Computed values

compound  symmetry  functional  result
tetragonal Sr4Sb2O  I4mm, No. 107  r2SCAN+rVV10  static dielectric constant 24.6
trigonal CdMg2As2  P-3m1, No. 164  hybrid DFT (HSE06)  theoretical band gap 0.83 eV
orthorhombic radium sulphide (RaS)  Cmcm, No. 63  derived from a calculation of masses (PBEsol's bands fitted to HSE06's, without spin-orbit coupling)  limited density-of-states mass of the electrons in HSE06 0.51 mₑ
Ca5Sb3H  Pnma  hybrid DFT (HSE06)  volume 27.6 Å³/atom